First-principles data

Crystal, Symmetry, Method, Result
Zn7Al, I4/mmm, DFT-r2SCAN, E_f 0.04 eV/atom
K2PbPuCl8, "Pmmm, No. 47", r2SCAN+rVV10, spontaneous magnetization 0.14 T